Simulation summary

We ran PBEsol+DMFT on GaCoRhHf (space group F-43m, No. 216) and found that its largest lasting moment of a d shell in the paramagnet is 0.549 μB, its largest instantaneous moment of a d shell is 1.474 μB and its mass enhancement of the quasiparticles is 1.726. We ran PBEsol+DMFT on the Si_S defect (site 3 of 3) in PdTa2S6 (space group C2/m, No. 12) (1 out of 18) and found that its largest lasting moment of a d shell in the paramagnet is 0.028 μB and its largest instantaneous moment of a d shell is 0.855 μB. We ran PBEsol+DMFT on AlPd8Fe2 (space group C2/m, No. 12) and found that its largest lasting moment of a d shell in the paramagnet is 2.967 μB and its largest instantaneous moment of a d shell is 3.073 μB. We ran PBEsol+DMFT on NiLaGe2 (space group Cmcm, No. 63) and found that its largest lasting moment of a d shell in the paramagnet is 0.058 μB, its largest instantaneous moment of a d shell is 0.992 μB and its mass enhancement of the quasiparticles is 1.119. When the Cd_Li defect (site 1 of 2) in MnMgLi2F6 (space group R3, No. 146) (1 out of 8) is calculated with PBEsol+DMFT, the largest lasting moment of a d shell in the paramagnet is 4.920 μB and the largest instantaneous moment of a d shell is 4.928 μB. When the (11-20) surface of CrAlF6 (space group R-3) (7.4 Å film) is calculated with PBEsol+DMFT, the largest lasting moment of a d shell in the paramagnet is 2.942 μB and the largest instantaneous moment of a d shell is 3.017 μB. We ran PBEsol+DMFT on Al6Ni3Co2Ru (space group I4mm, No. 107) and found that its largest lasting moment of a d shell in the paramagnet is 0.336 μB and its largest instantaneous moment of a d shell is 1.350 μB. When the Va_Pt^× defect (next to 8 Pt and 4 Zr) in Pt6VZr (space group P4/mmm, No. 123) (32-atom host supercell) is calculated with PBEsol+DMFT, the largest lasting moment of a d shell in the paramagnet is 1.566 μB and the largest instantaneous moment of a d shell is 2.305 μB.